At the optB86b-vdW level, MnNi2CuN in P4/mmm (remark: not the ground state) shows an average DOS within approximately ±0.4 eV of the Fermi level of 0.784 states/eV per atom, a near-EF spin polarization of -16.18 % and a largest local spin magnetic moment μ_spin of 3.127 μB.